DFT results

r2SCAN+rVV10 gives F-43m CuCl(110) on I-42d CuGaSe2(110) a W_sep of 0.69 J m⁻², a shortest interatomic distance across the interface of 2.31 angstrom and an interface dipole energy of -0.08 eV.
r2SCAN with HSE06 band edges predicts that crystalline Ti3TaN4 on top of a-HfO2 (remark: a learned potential made the glass; doubtful) has a p-SBH of 4.489 eV.
a dielectric-dependent hybrid with spin–orbit coupling gives the strontium zirconate/BaHf0.75Sn0.25O3 interface (substrate: BaHf0.75Sn0.25O3(001)) (remark: this method failed a lab check: barrier for electrons) a CBO (BaHf0.75Sn0.25O3 − SrZrO3) of 0.210 eV.
r2SCAN+rVV10 predicts that the indium arsenide (110)/Cu3VS4(110) interface has a W_sep of 0.72 J m⁻², a shortest interatomic distance across the interface of 2.29 angstrom and an interface dipole potential of -0.72 eV.